An O atom (bonded to 1 Ga and 2 Zn at 1.82 to 1.88 Å) in low-density amorphous InGaZnO4 (5.24 g/cm³) (defect-free, melt-quenched sample 1) was studied in LAK on r²SCAN geometries (remark: such values missed their lab check; a learned potential made the glass), where its nuclear quadrupole coupling constant C_Q of ¹⁷O equals 4.27 MHz.